Computed values

According to r2SCAN+rVV10, the reaction O-H* + TaCl5 → O-TaCl4* + HCl (first ligand exchange) on amorphous HfO2 surface bearing 6.7 OH groups per nm² (surface supercell of 1.19 nm²) (remark: one patch of a glass that a learned potential made) has a Ta-O bond length of the newly formed bond in the product of 1.83 Å.